DFT results

Crystal	System	Functional	Remark	Result
amorphous multicomponent oxide with In, Ga and Zn cations in a mole ratio of 10:1:1	In atom (bonded to 5 O; 3.88 Å from the defect) at an O vacancy holding two H (charge +2; as one H on metal and a hydroxyl; the missing O was bonded to 3 In; nearest metals In at 1.8 Å, In at 2.3 Å, In at 2.3 Å, In at 3.2 Å and In at 3.6 Å)	HSE06 on r²SCAN geometries	such values missed their lab check, which had only other elements; a learned potential made the glass	quadrupole coupling C_Q of ¹¹⁵In 181 MHz
amorphous In-Ga-O with In:Ga = 1:1	In atom (bonded to 6 O at 2.11 to 2.28 Å), sample 1, generated by quenching, no defect introduced	HSE06 on r²SCAN geometries	such values missed their lab check, which had only other elements; a learned potential made the glass	quadrupole coupling C_Q of ¹¹⁵In 163 MHz
amorphous multicomponent oxide with In, Ga and Zn cations in a mole ratio of 1:1:2	In atom (bonded to 5 O; 3.45 Å from the defect) at interstitial H (charge -1; as H on metal; nearest metals Ga at 1.6 Å, Zn at 1.9 Å, Zn at 2.3 Å, In at 3.0 Å and Zn at 3.2 Å)	r²SCAN	such values missed their lab check, which had only other elements; a learned potential made the glass; usually not the lowest form at this charge; includes a lasting rearrangement of the glass	quadrupole coupling C_Q of ¹¹⁵In 201 MHz; field-gradient asymmetry η 0.61
amorphous InGaZnO$_{4}$ quenched at 270 K/ps	In atom (bonded to 6 O; 2.52 Å from the defect) at interstitial H (charge -1; as a hydroxyl; nearest metals Ga at 2.4 Å, In at 2.5 Å, Zn at 2.5 Å, In at 2.8 Å and In at 2.8 Å)	r²SCAN	such values missed their lab check, which had only other elements; a learned potential made the glass; metals trap two of the electrons, and in HSE06 such forms are almost never as stable as charge +1; includes a lasting rearrangement of the glass	quadrupole coupling C_Q of ¹¹⁵In -137 MHz; field-gradient asymmetry η 0.16
amorphous In$_{2}$O$_{3}$	In atom (bonded to 6 O; 3.43 Å from the defect) at interstitial H (charge -1; as H on metal; nearest metals In at 2.0 Å, In at 2.0 Å, In at 2.6 Å, In at 2.8 Å and In at 3.4 Å)	r²SCAN	such values missed their lab check, which had only other elements; a learned potential made the glass; usually not the lowest form at this charge	quadrupole coupling C_Q of ¹¹⁵In -191 MHz; field-gradient asymmetry η 0.52
amorphous multicomponent oxide with In, Ga and Zn cations in a mole ratio of 4:2:3	In atom (bonded to 5 O at 2.08 to 2.22 Å), sample 1, generated by quenching, no defect introduced	r²SCAN with semicore states	such values missed their lab check, which had only other elements; a learned potential made the glass; the sign means little, as η is near 1	quadrupole coupling C_Q of ¹¹⁵In -171 MHz
amorphous multicomponent oxide with In, Ga and Zn cations in a mole ratio of 5:1:6	In atom (bonded to 5 O at 2.10 to 2.24 Å), sample 1, generated by quenching, no defect introduced	LAK on r²SCAN geometries	such values missed their lab check, which had only other elements; a learned potential made the glass	quadrupole coupling C_Q of ¹¹⁵In 319 MHz
amorphous In-Zn oxide (In:Zn = 2:1)	In atom (bonded to 6 O; 3.75 Å from the defect) at an O vacancy holding one H (charge +1; as H on metal; the missing O was bonded to 2 In and 2 Zn; nearest metals In at 2.1 Å, Zn at 2.2 Å, Zn at 2.6 Å, In at 2.6 Å and Zn at 3.3 Å)	r²SCAN	such values missed their lab check, which had only other elements; a learned potential made the glass	quadrupole coupling C_Q of ¹¹⁵In -230 MHz; field-gradient asymmetry η 0.41
amorphous multicomponent oxide with In, Ga and Zn cations in a mole ratio of 3:1:1	In atom (bonded to 5 O; 3.13 Å from the defect) at interstitial H (charge +1; as a hydroxyl; nearest metals Zn at 2.4 Å, In at 2.6 Å, Ga at 2.7 Å, In at 3.1 Å and In at 3.1 Å)	HSE06 on r²SCAN geometries	such values missed their lab check, which had only other elements; a learned potential made the glass; the sign means little, as η is near 1	quadrupole coupling C_Q of ¹¹⁵In -249 MHz
amorphous In-Ga-O with In:Ga = 3:1	In atom (neighbours O at 2.13, 2.16, 2.17, 2.19 and 2.34 Å; H at 1.89 Å; nearest metal Ga at 3.24 Å; 1.89 Å from the defect) at interstitial H (charge -1; as H on metal; nearest metals In at 1.9 Å, In at 2.0 Å, Ga at 2.8 Å, Ga at 3.2 Å and In at 3.4 Å)	HSE06 on r²SCAN geometries	such values missed their lab check, which had only other elements; a learned potential made the glass; usually not the lowest form at this charge	quadrupole coupling C_Q of ¹¹⁵In 165 MHz; field-gradient asymmetry η 0.49
amorphous In-Ga-Zn oxide (In:Ga:Zn = 2:1:1)	In atom (bonded to 5 O; 3.12 Å from the defect) at interstitial H (charge -1; as H on metal; nearest metals Ga at 1.9 Å, In at 2.0 Å, Zn at 2.5 Å, In at 3.0 Å and In at 3.1 Å)	HSE06 on r²SCAN geometries	such values missed their lab check, which had only other elements; a learned potential made the glass; usually not the lowest form at this charge	quadrupole coupling C_Q of ¹¹⁵In 189 MHz
amorphous In-Ga-Zn oxide (In:Ga:Zn = 5:1:3)	In atom (bonded to 6 O at 2.16 to 2.37 Å), defect-free, quenched sample 1	r²SCAN	such values missed their lab check, which had only other elements; a learned potential made the glass	quadrupole coupling C_Q of ¹¹⁵In -149 MHz; field-gradient asymmetry η 0.69